DFT results

Q: What does r²SCAN give for cubic Zn$_7$MgSe$_8$ (F$\bar{4}$3m, No. 216)?
A: The rms atomic displacement of magnesium per Cartesian direction at 0 K is 0.059 Å, the rms atomic displacement of zinc per Cartesian direction at 0 K is 0.049 Å and the rms atomic displacement of selenium per Cartesian direction at 0 K is 0.042 Å.

Task: estimate the r²SCAN result for pyrite CoS$_2$.
Answer: rms atomic displacement of cobalt per Cartesian direction at 0 K 0.039 Å and rms atomic displacement of sulfur per Cartesian direction at 0 K 0.045 Å

Task: estimate the r2SCAN+rVV10 result for AgScTe2 (P-421m).
Answer: rms atomic displacement of silver per Cartesian direction at 0 K 0.050 Å, rms atomic displacement of scandium per Cartesian direction at 0 K 0.052 Å and rms atomic displacement of tellurium per Cartesian direction at 0 K 0.040 Å

Task: estimate the r2SCAN+U result for ZnFeP2O7 (P-1).
Answer: rms atomic displacement of zinc per Cartesian direction at 0 K 0.044 Å, rms atomic displacement of iron per Cartesian direction at 0 K 0.044 Å, rms atomic displacement of phosphorus per Cartesian direction at 0 K 0.039 Å and rms atomic displacement of oxygen per Cartesian direction at 0 K 0.058 Å

Q: What does r²SCAN give for sulphohalite (Na$_6$S$_2$O$_8$ClF)?
A: The rms atomic displacement of sodium per Cartesian direction at 0 K is 0.066 Å, the rms atomic displacement of sulfur per Cartesian direction at 0 K is 0.043 Å, the rms atomic displacement of chlorine per Cartesian direction at 0 K is 0.061 Å, the rms atomic displacement of oxygen per Cartesian direction at 0 K is 0.067 Å and the rms atomic displacement of fluorine per Cartesian direction at 0 K is 0.059 Å.

Task: estimate the r²SCAN result for cubic Rh$_2$NiS$_4$ (Fd$\bar{3}$m, No. 227).
Answer: rms atomic displacement of nickel per Cartesian direction at 0 K 0.042 Å, rms atomic displacement of rhodium per Cartesian direction at 0 K 0.035 Å and rms atomic displacement of sulfur per Cartesian direction at 0 K 0.046 Å

Q: What does r2SCAN+U give for Ba2NiO4 (I4/mmm)?
A: The rms atomic displacement of barium per Cartesian direction at 0 K is 0.035 Å, the rms atomic displacement of nickel per Cartesian direction at 0 K is 0.038 Å and the rms atomic displacement of oxygen per Cartesian direction at 0 K is 0.061 Å.

Q: What does r²SCAN give for orthorhombic Ti$_2$PtBa$_4$O$_{10}$ (Cmce, No. 64)?
A: The rms atomic displacement of barium per Cartesian direction at 0 K is 0.038 Å, the rms atomic displacement of platinum per Cartesian direction at 0 K is 0.027 Å, the rms atomic displacement of titanium per Cartesian direction at 0 K is 0.038 Å and the rms atomic displacement of oxygen per Cartesian direction at 0 K is 0.060 Å.